With r2SCAN with semicore states, we obtain for a Zn atom (bonded to 4 O at 1.91 to 2.13 Å) in amorphous InGaZnO<sub>4</sub> (quenched sample no. 4, free of defects) (remark: such values missed their lab check; a learned potential made the glass) a quadrupole coupling C_Q of ⁶⁷Zn of -24.2 MHz.